HSE gives Cl on O's site in YSc3O6 (Ia-3) (remark: further charges may be stable) a (1+/0) CTL above the VBM of 4.86 eV and a (1+/0) CTL below the CBM of 0.57 eV.
r2SCAN with HSE06 band edges predicts that a H interstitial defect (H(i)) in orthorhombic Ag3PS4 (Pmn21) has a ZPL (h⁺ capture at q = -1) of 1.18 eV, a relaxation energy for hole capture in charge state -1 of 0.68 eV, a photoluminescence peak energy for radiative recombination of a valence-band hole with the defect in charge state -1 of 0.50 eV and a free-to-bound emission linewidth at room temperature (hole capture in charge state -1) of 0.44 eV.